Calculated properties

Compound & Case & Method & Remark & Result \\
\hline
polar orthorhombic (Pca21) ZrO₂ with Sc on 6.25% of the cation sites and compensating vacancies on 1.56% of the O sites & film orientation (001), biaxial strain -3%, one Zr₃₀Sc₂O₆₃ SQS, switching path: uniform, polar ↔ spacer layer swap & PBEsol & not checked against measurements & ferroelectric switching energy barrier 38.5 meV per formula unit; energy difference between the reversed and initial states at fixed dopant positions 19.9 meV per formula unit; ½ΔP on switching, c-axis component 58.3 μC/cm² \\
wurtzite Al0.75Sc0.25N with La on 8.33% of the cation sites & (0001) film at +2% biaxial strain, one quasi-random Al32Sc12La4N48 cell, lowest unconstrained path found for polarization reversal in 48 formula units & HSE06 on r2SCAN+rVV10 geometries & not checked against measurements & ferroelectric switching energy barrier 47.6 meV per formula unit \\
w-GaN:Y with Y at 25% of cation sites & σ = 0, Ga₃₆Y₁₂N₄₈ SQS (one configuration), lowest path found for P reversal of 48 f.u., no constraint on the path & PBEsol & not checked against measurements & ferroelectric switching energy barrier 81.4 meV per formula unit \\
w-GaN:In with In at 16.7% of cation sites & zero external stress, single Ga₄₀In₈N₄₈ SQS cell, concerted ferroelectric switching via layered hexagonal geometry & PBEsol & not checked against measurements & ferroelectric switching energy barrier 439.3 meV per formula unit; energy difference between the reversed and initial states at fixed dopant positions 0.1 meV per formula unit; ½ΔP on switching, c-axis component 128.6 μC/cm² \\
wurtzite Ga0.75Sc0.25N with Al on 33.3% of the cation sites & stress-free, one quasi-random Ga20Al16Sc12N48 cell, uniform polarization reversal through the layered hexagonal structure & r2SCAN+rVV10 & not checked against measurements & ferroelectric switching energy barrier 209.2 meV per formula unit; energy difference between the reversed and initial states at fixed dopant positions 2.5 meV per formula unit \\
polar orthorhombic (Pca21) HfO₂ with Sr on 3.12% of the cation sites and compensating vacancies on 1.56% of the O sites & (111) film, 0% biaxial strain, Hf₃₁SrO₆₃ SQS cell, homogeneous polarization switching via the tetragonal phase & r2SCAN & not checked against measurements; the tetragonal structure is distorted & ferroelectric switching energy barrier 66.8 meV per formula unit; energy difference between the reversed and initial states at fixed dopant positions 28.9 meV per formula unit; ½ΔP on switching, c-axis component 47.6 μC/cm² \\
w-AlN:Ga with Ga at 16.7% of cation sites & zero external stress, single Al₄₀Ga₈N₄₈ SQS cell, concerted ferroelectric switching via layered hexagonal geometry & HSE06 on r2SCAN+rVV10 geometries & not checked against measurements & ferroelectric switching energy barrier 287.9 meV per formula unit \\
ZrO₂:Ce (Pca2₁, Ce on 18.8% of cation sites) & zero external stress, single Zr₂₆Ce₆O₆₄ SQS cell, concerted ferroelectric switching via tetragonal geometry & r2SCAN+rVV10 & not checked against measurements & ferroelectric switching energy barrier 9.5 meV per formula unit; energy difference between the reversed and initial states at fixed dopant positions 1.2 meV per formula unit; ½ΔP on switching, c-axis component 42.4 μC/cm² \\
wurtzite GaN with Sc on 16.7% of the cation sites & (0001) film at +3% biaxial strain, one quasi-random Ga40Sc8N48 cell, lowest unconstrained path found for polarization reversal in 48 formula units & LDA & not checked against measurements & ferroelectric switching energy barrier 85.0 meV per formula unit \\
ZrO₂:Ti (Pca2₁, Ti on 6.25% of cation sites) & film orientation (111), biaxial strain 0%, one Zr₃₀Ti₂O₆₄ SQS, switching path: uniform, polar ↔ spacer layer swap & HSE06 on r2SCAN+rVV10 geometries & not checked against measurements; the band's highest image may be no saddle & ferroelectric switching energy barrier 34.6 meV per formula unit \\
Ti-doped wurtzite Zn₀.₆₇Mg₀.₃₃O with Ti on 2.08% of cation sites and charge-compensating vacancies on 2.08% of cation sites & zero external stress, single Zn₃₀Mg₁₆TiO₄₈ SQS cell, concerted ferroelectric switching via layered hexagonal geometry & r2SCAN+rVV10 & not checked against measurements & ferroelectric switching energy barrier 30.2 meV per formula unit; energy difference between the reversed and initial states at fixed dopant positions 4.5 meV per formula unit; ½ΔP on switching, c-axis component 79.3 μC/cm² \\
polar orthorhombic (Pca21) ZrO₂ with Ca on 3.12% of the cation sites and compensating vacancies on 1.56% of the O sites & zero pressure, single Zr₃₁CaO₆₃ SQS realization, uniform (no nucleation or domain walls) switching via Pbcm with through-plane O displacement past the cations & r2SCAN & not checked against measurements & ferroelectric switching energy barrier 143.1 meV per formula unit; energy difference between the reversed and initial states at fixed dopant positions 0.0 meV per formula unit; ½ΔP on switching, c-axis component 66.6 μC/cm² \\
polar orthorhombic (Pca21) Hf₀.₅Zr₀.₅O₂ with Gd on 6.25% of the cation sites and compensating vacancies on 1.56% of the O sites & film orientation (111), biaxial strain -1%, one Hf₁₅Zr₁₅Gd₂O₆₃ SQS, switching path: uniform, polar ↔ spacer layer swap & LDA & not checked against measurements & ferroelectric switching energy barrier 42.8 meV per formula unit; energy difference between the reversed and initial states at fixed dopant positions 21.2 meV per formula unit; ½ΔP on switching, c-axis component 52.7 μC/cm² \\
polar orthorhombic (Pca21) HfO₂ with Yb on 6.25% of the cation sites and compensating vacancies on 1.56% of the O sites & σ = 0, Hf₃₀Yb₂O₆₃ SQS (one configuration), lowest path found for P reversal of 32 f.u., no constraint on the path & LDA & not checked against measurements & ferroelectric switching energy barrier 51.2 meV per formula unit \\
polar orthorhombic (Pca21) HfO2 with Ca on 3.12% of the cation sites and compensating vacancies on 1.56% of the O sites & (111) film at -1% biaxial strain, one quasi-random Hf31CaO63 cell, uniform polarization reversal with oxygen crossing the cation planes, through Pbcm & LDA & not checked against measurements & ferroelectric switching energy barrier 156.2 meV per formula unit; energy difference between the reversed and initial states at fixed dopant positions 0.1 meV per formula unit; ½ΔP on switching, c-axis component 65.3 μC/cm² \\
w-GaN:La with La at 16.7% of cation sites & (0001) film under +3% biaxial strain, one quasirandom Ga₄₀La₈N₄₈ supercell, lowest of the unconstrained polarization-reversal paths found, 48 f.u. reversed & LDA & not checked against measurements & ferroelectric switching energy barrier 60.1 meV per formula unit \\